Computed values

formula; symmetry; case; functional; remark; result
Mg2BVO6; R3; -3% uniaxial strain along [11-20]; DFT (PBEsol); -; "orientationally averaged effective hole mass (harmonic average) 2.083 m_0; energy relative to the unstrained structure 6.955 meV per atom; stress along the uniaxial loading direction (positive for tension) -7.718 GPa"
L12 FeNi3; Pm-3m, no. 221; -; EAM (force field); -; bulk modulus 159 GPa
Hf3Pd2Si3; Cmcm, no. 63; -; SevenNet-0 (machine-learned potential); -; bulk modulus 159 GPa
Ge2NiRu; P4/mmm, no. 123; +3% biaxial (001) strain at constant perpendicular cell length; SevenNet-0 (machine-learned potential); without LO-TO splitting; top zone-centre optical mode 174 cm-1
Cs3Mn2O4; Fddd, no. 70; -; PBE+U; -; "a-axis length 6.538 Å; unit cell dimension b 12.34 Å; cell length c 18.51 Å"
BaCaSn2O6; Pm; -; DFT (r2SCAN); -; CBM effective mass 0.22 m_0
In2GaP2As; P3m1; -; DFT (r2SCAN); -; bulk modulus 69 GPa
L10 iron platinum; P4/mmm, no. 123; under biaxial strain of +1.6% in the (001) plane; WC; -; calculated band-gap energy 0.00 eV